Computed values

Within PBEsol, β-Pd3Mg (Pm-3m, cubic) (remark: not checked against measurements) is found to have a ballistic conductance per area (across the (001) plane) of 0.961 ×10¹⁵ S/m², a ballistic conductance per area (across the (110) plane) of 1.00 ×10¹⁵ S/m², a ballistic conductance per area (across the (111) plane) of 1.01 ×10¹⁵ S/m² and a ballistic conductance per area (mean over all planes) of 0.992 ×10¹⁵ S/m².
MgZn2-type Os2Lu (r2SCAN lattice parameters and atomic positions) was studied in PBEsol, where its ballistic conductance per area (across the (0001) plane) equals 0.938 ×10¹⁵ S/m², its ballistic conductance per area (across the (10-10) plane) equals 0.532 ×10¹⁵ S/m², its ballistic conductance per area (across the (11-20) plane) equals 0.543 ×10¹⁵ S/m² and its ballistic conductance per area (across the (10-11) plane) equals 0.699 ×10¹⁵ S/m².
orthorhombic Al4Pt4Ba3 (Cmcm, orthorhombic) (r²SCAN meta-GGA geometry, axes labelled c, a, b from longest to shortest) was studied in r2SCAN + spin-orbit coupling, where its ballistic conductance per area (across the (111) plane) equals 0.206 ×10¹⁵ S/m².
Within HSE06, orthorhombic Sn2Nb (Fddd, orthorhombic) (structure optimized with r2SCAN, axes chosen so that c > b > a) is found to have a ballistic conductance per area (across the (111) plane) of 0.360 ×10¹⁵ S/m².
TiB (Pnma) was studied in RPBE (remark: not checked against measurements), where its ballistic conductance per area (across the (001) plane) equals 0.550 ×10¹⁵ S/m², its ballistic conductance per area (across the (100) plane) equals 0.510 ×10¹⁵ S/m², its ballistic conductance per area (across the (010) plane) equals 1.01 ×10¹⁵ S/m², its ballistic conductance per area (across the (110) plane) equals 0.926 ×10¹⁵ S/m², its ballistic conductance per area (across the (101) plane) equals 0.527 ×10¹⁵ S/m² and its ballistic conductance per area (across the (011) plane) equals 0.882 ×10¹⁵ S/m².
rhombohedral Al7Ag2Ca3 (R-3m, rhombohedral) (r2SCAN lattice parameters and atomic positions) was studied in LAK, where its ballistic conductance per area (across the (0001) plane) equals 0.308 ×10¹⁵ S/m², its ballistic conductance per area (across the (10-10) plane) equals 0.509 ×10¹⁵ S/m², its ballistic conductance per area (across the (11-20) plane) equals 0.522 ×10¹⁵ S/m² and its ballistic conductance per area (across the (10-11) plane) equals 0.503 ×10¹⁵ S/m².
orthorhombic Pt3Ge2 (Cmcm, orthorhombic) (after r2SCAN structural relaxation, unit cell with a < c < b) was studied in PBEsol, where its ballistic conductance per area (across the (111) plane) equals 0.680 ×10¹⁵ S/m².
tetragonal Ga2Cd2Sr (I4/mmm, tetragonal) (r2SCAN lattice parameters and atomic positions) was studied in LAK, where its ballistic conductance per area (across the (001) plane) equals 0.583 ×10¹⁵ S/m², its ballistic conductance per area (across the (100) plane) equals 0.450 ×10¹⁵ S/m², its ballistic conductance per area (across the (110) plane) equals 0.455 ×10¹⁵ S/m², its ballistic conductance per area (across the (101) plane) equals 0.480 ×10¹⁵ S/m² and its ballistic conductance per area (across the (111) plane) equals 0.467 ×10¹⁵ S/m².